Simulation summary

bare Ru(0001), reaction aniline → C6H6N* + H* (by C-H scission), 1.01 nm² cell / r2SCAN+rVV10 / net Bader charge of the reacting C atom at the TS: -0.22 e / net Bader charge of the reacting H atom at the TS: -0.06 e